First-principles data

Crystal, Symmetry, System, Method, Remark, Result
HfSc8Ge3N3, Cm, pair in the middle configuration, r2SCAN, doubtful: the reference from which the result counts may be unsound, binding energy E_b of the defect pair (negative for attraction) 0.273 eV
SrCu3O4, Pm-3n, "neutral F interstitial, 32-atom cell", vdW-DF-cx, -, density of states N(E) averaged over approximately E_F ± 0.4 eV 0.433 states/eV per atom